Ti2SbTe2 [R-3m] by r2SCAN+D3(BJ) => density of states within about 0.2 eV of the Fermi level 0.604 states/eV per atom
BeAg2SnTe4 [I-42m] by SOGGA => density of states within about 0.2 eV of the Fermi level 0.188 states/eV per atom
Ru4CoAl5 [P4/mmm], (110) surface, 8.3 Å film by HSE12 => density of states within about 0.2 eV of the Fermi level 0.423 states/eV per atom
BaMg2Zn2Ge2 [R-3m] by GGA-PBEsol => density of states within about 0.2 eV of the Fermi level 0.275 states/eV per atom
La2Au2Ga [P4/mbm] by r²SCAN => density of states within about 0.2 eV of the Fermi level 0.696 states/eV per atom
TaMn2Ge [Fm-3m], (110) facet, film 8.3 angstroms in thickness by GGA-PBEsol => density of states within about 0.2 eV of the Fermi level 0.706 states/eV per atom, spin polarisation near the Fermi level -26.98 %, largest spin moment on one atom 1.962 μB
TiNb [P4/mmm], (110) facet, film 12.1 angstroms in thickness by SOGGA => density of states within about 0.2 eV of the Fermi level 1.577 states/eV per atom
Y5Te, (110)-oriented slab, ca. 13 Å thick by vdW-DF-cx => density of states within about 0.2 eV of the Fermi level 1.268 states/eV per atom
YZn3, (001)-oriented slab, roughly 10 Å in thickness, outermost Zn sites occupied by Li by HSE => density of states within about 0.2 eV of the Fermi level 0.448 states/eV per atom
WMoIrAg, (001)-oriented slab, ~10 Å thick, indexed on the ordered crystal's axes, outermost Mo replaced by Ru by HISS+SOC => density of states within about 0.2 eV of the Fermi level 0.568 states/eV per atom
Zr3In2Al [P4/mmm], (110) facet, film 4.4 angstroms in thickness by HSE => density of states within about 0.2 eV of the Fermi level 1.345 states/eV per atom
HfPtSi2 [Pmn21], (010) surface, 11.4 Å film by r²SCAN (remark: doubtful) => density of states within about 0.2 eV of the Fermi level 0.293 states/eV per atom
BaSrPtSi [R3m], (11-20) facet, film 8.5 angstroms in thickness by HSE => density of states within about 0.2 eV of the Fermi level 0.725 states/eV per atom
La6P5S [C2/m], (010) surface, 12.6 Å film by HSE => density of states within about 0.2 eV of the Fermi level 0.229 states/eV per atom
HfTi2C2N [I4mm], (110) facet, film 8.8 angstroms in thickness by MS-PBEl => density of states within about 0.2 eV of the Fermi level 0.224 states/eV per atom
PdNiP [P4/nmm], (100) facet, film 14.3 angstroms in thickness by mBEEF => density of states within about 0.2 eV of the Fermi level 0.453 states/eV per atom